According to r2SCAN+rVV10//rev-vdW-DF2, the reaction Al(acac)Cl2* → AlCl2* + acac* on Al-terminated NiAl(100) (acac: acetylacetonate) (remark: the same calculation in rev-vdW-DF2 missed its lab check; an adsorbate has partly split; DFT didn't follow the whole path) has an ETS − EIS, with the adsorbed reactant as initial state of 1.03 eV.

According to optB88-vdW//rev-vdW-DF2, the CH3CH2OH* → CH2CH2OH* + H* step on an Ru(0001) slab with 1.9 chd per nm² already adsorbed (1.59 nm² cell, chd: 1,3-cyclohexadiene) (remark: the same calculation in rev-vdW-DF2 missed its lab check on clean surfaces' barriers) has an ETS − EIS, with the adsorbed reactant as initial state of 0.88 eV and a reverse reaction barrier with respect to separately adsorbed products of 0.83 eV.

At the RPBE//rev-vdW-DF2 level, CH2C(O)CHC(O)O* dissociation to CH2C(O)CHCO* + O* at the (100) surface of rhodium shows an ETS − EIS, with the adsorbed reactant as initial state of 1.16 eV.

At the optB88-vdW//rev-vdW-DF2 level, the bond-breaking step that turns adsorbed SiH2 into adsorbed SiH plus hydrogen adatom on Co/Si-terminated CoSi2(110) (remark: the same calculation in rev-vdW-DF2 missed its lab check; the saddle has no imaginary mode on a rigid slab) shows an ETS − EIS, with the adsorbed reactant as initial state of 0.09 eV.

At the RPBE//rev-vdW-DF2 level, the reaction Al(MeCp)* → Al* + (MeCp)* on Al-terminated D023-ZrAl3(110) (remark: DFT didn't follow the whole path) shows an ETS − EIS, with the adsorbed reactant as initial state of 0.77 eV and a transition-state level on the energy profile, with the gas-phase reactant as zero of -0.40 eV.

At the optB88-vdW//rev-vdW-DF2 level, CH3CH(CH3)NCCH2* → CH3C(CH3)NCCH2* + H* on Al/Cu-terminated η2-CuAl(001) (axes b < c < a) (remark: the same calculation in rev-vdW-DF2 missed its lab check) shows an ETS − EIS, with the adsorbed reactant as initial state of 0.91 eV and a transition-state level on the energy profile, with the gas-phase reactant as zero of -1.95 eV.

According to r2SCAN+rVV10//rev-vdW-DF2, the reaction Pt(CH2CHCH2)2* → Pt(CH2CHCH2)(CH2CHCH)* + H* on Si-terminated PtSi(011) (axes b < a < c) precovered with 5.7 Cl per nm² (A = 1.58 nm²) (remark: the same calculation in rev-vdW-DF2 missed its lab check on clean surfaces' barriers; the layer rearranges into a higher form than its reference, and a lower one may exist; the barrier may be too low, as DFT didn't follow the whole path) has an ETS − EIS, with the adsorbed reactant as initial state of 1.03 eV, a transition-state level on the energy profile, with the gas-phase reactant as zero of 0.20 eV and a transition-state destabilization relative to the clean surface, both energies referenced to the gas (positive = less stable) of 3.65 eV.

At the rev-vdW-DF2 level, Al(CH3)3(ads) → Al(CH3)2(ads) + CH3(ads) on Al-covered Mo(321), initial Al coverage 5.4 atoms nm⁻² (A = 1.11 nm²) (remark: this method missed its lab check on clean surfaces' barriers; an adsorbed state may be short-lived; it may split as it lands; the barrier may be too low, as DFT didn't follow the whole path) shows an ETS − EIS, with the adsorbed reactant as initial state of 0.02 eV.

At the rev-vdW-DF2 level, CH3OH* dissociation to CH2OH* + H* at the (100) surface of iridium (remark: this method missed its lab check) shows an ETS − EIS, with the adsorbed reactant as initial state of 0.53 eV and a transition-state level on the energy profile, with the gas-phase reactant as zero of -0.23 eV.

According to optB88-vdW//rev-vdW-DF2, the reaction Hf(NH3)F* → Hf(NH3)* + F* on Hf/N-terminated HfN(100) (remark: the same calculation in rev-vdW-DF2 missed its lab check) has an ETS − EIS, with the adsorbed reactant as initial state of 1.02 eV.

According to rev-vdW-DF2, the reaction cyclo[CH2CH2CH2CH2CH2CH2]* → cyclo[CH2CH2CH2CH2CH2CH]* + H* on Al/Ru-terminated RuAl(110) (remark: this method missed its lab check) has an ETS − EIS, with the adsorbed reactant as initial state of 0.69 eV and a transition-state level on the energy profile, with the gas-phase reactant as zero of -0.06 eV.

According to optB88-vdW//rev-vdW-DF2, the bond-breaking step that turns adsorbed TiCl4 into adsorbed TiCl3 plus chlorine adatom on Si/Ti-terminated Ti5Si3(0001) (remark: the same calculation in rev-vdW-DF2 missed its lab check; the program warned about an electronic state; it probably has a faster way to split) has an ETS − EIS, with the adsorbed reactant as initial state of 0.10 eV and a transition-state level on the energy profile, with the gas-phase reactant as zero of -2.67 eV.

At the r2SCAN+rVV10//rev-vdW-DF2 level, Br elimination from adsorbed ZrBr2 to adsorbed ZrBr on Si-terminated ZrSi2(021) (lattice axes c < a < b) (remark: the same calculation in rev-vdW-DF2 missed its lab check) shows an ETS − EIS, with the adsorbed reactant as initial state of 0.84 eV.

At the optB88-vdW//rev-vdW-DF2 level, the step Ni(CH2CHCH2)2* → Ni(CH2CHCH2)(CH2CHCH)* + H* on H-precovered NiSi(111) (Ni/Si termination, 2.6 H nm⁻²) (A = 1.16 nm²) (remark: the same calculation in rev-vdW-DF2 missed its lab check on clean surfaces' barriers; the layer rearranges into a higher form than its reference, and a lower one may exist) shows an ETS − EIS, with the adsorbed reactant as initial state of 1.02 eV and a transition-state level on the energy profile, with the gas-phase reactant as zero of -1.34 eV.

At the rev-vdW-DF2 level, the surface reaction C2H2(ads) → 2 CH(ads) on the Si-terminated (210) face of HfSi (lattice parameters b < c < a) (remark: this method missed its lab check) shows an ETS − EIS, with the adsorbed reactant as initial state of 1.28 eV and a transition-state level on the energy profile, with the gas-phase reactant as zero of -1.13 eV.

At the optB88-vdW//rev-vdW-DF2 level, the bond scission step SiH3N(CH3)2* → SiH2N(CH3)2* + H* on the Co/Si-terminated (100) facet of CoSi at an initial coverage of 8.5 Cl* per nm² (A = 1.17 nm²) (remark: the same calculation in rev-vdW-DF2 missed its lab check on clean surfaces' barriers; the surface itself rearranges; the layer rearranges into a higher form than its reference, and a lower one may exist) shows an ETS − EIS, with the adsorbed reactant as initial state of 0.97 eV.

At the rev-vdW-DF2 level, the splitting of H2* into 2 H* on Si-terminated Mo3Si(110) with Si precoverage of 8.9 per nm² (A = 1.35 nm²) (remark: this method missed its lab check on clean surfaces' barriers; DFT didn't follow the whole path) shows an ETS − EIS, with the adsorbed reactant as initial state of 0.41 eV, a reverse reaction barrier with respect to separately adsorbed products of 1.14 eV and a transition-state level on the energy profile, with the gas-phase reactant as zero of 0.34 eV.

At the RPBE//rev-vdW-DF2 level, the reaction Ti(N(CH3)2)4* → Ti(CH3NCH2)(N(CH3)2)3* + H* on Si-terminated C54-TiSi2(111) precovered with 8.8 Si per nm² (A = 1.82 nm²) (remark: the search may have missed a lower arrangement of the layer; the reactant is unbound in this method, so this means little) shows an ETS − EIS, with the adsorbed reactant as initial state of 1.22 eV.